DFT results

[PBEsol] CaNiRhSi2 (I-4m2, no. 119), +2.4% uniaxial strain along [110]: DOS within ~0.2 eV of E_F = 0.580 states/eV per atom, energy relative to the unstrained structure = 3.719 meV atom⁻¹, applied uniaxial stress (σ > 0 for tension) = 2.865 GPa
[PET-OMat-S (machine-learned potential)] Al3Co2Ir (Cmmm, no. 65): lowest optical-branch frequency at the BZ center (negative for an imaginary mode) = 123.7 cm^-1
[AM05] SrZn2Cl4F2 (C2/m) (remark: doubtful): harmonic mean of the directional hole effective masses = 2.132 m₀
[PBEsol] Ni3WZn2 (P4/mmm, no. 123): second-order elastic constant C33 = 239.4 GPa, second-order elastic constant C44 = 137.2 GPa, Hill-averaged Poisson ratio = 0.298, polycrystalline longitudinal elastic wave velocity v_l = 5.361 km s⁻¹, v_t (polycrystal) = 2.873 km s⁻¹, Debye temperature from elastic wave velocities = 417.6 K
[MS0] La2Zn2Zr3 (R3m, no. 160): DOS within ~0.2 eV of E_F = 0.755 states/eV per atom
[DD-RSH-CAM] Si2C3 (I-4m2): calculated bandgap energy = 2.3 eV
[r2SCAN] NiSi2 (Fm-3m, no. 225), +1.5% biaxial strain in the (110) plane: DOS within ~0.2 eV of E_F = 0.278 states/eV per atom, ⟨v_F⟩ = 6.569 10⁵ m/s, energy relative to the unstrained structure = 5.304 meV atom⁻¹, average in-plane stress (σ_xx + σ_yy)/2 (tensile > 0) = 4.108 GPa
[r2SCAN] As2BaCdSr (Cmc21, no. 36): harmonic mean of the directional hole effective masses = 0.293 m₀
[CHGNet 0.3.0 (machine-learned potential)] Cu3V2O8 (P-1) (remark: without LO-TO splitting): highest optical phonon frequency at Γ = 753 cm^-1
[HSE06] ordered BeZnTe1.5Se0.5 (C2, no. 5): calculated bandgap energy = 2.7 eV
[PBEsol] ordered Cs0.5Rb0.5S (Pmc21, no. 26): average volume per atom = 31 Å³/atom
[r2SCAN] AlBiO6Sr2 (I4/m, no. 87): average volume per atom = 13 Å³/atom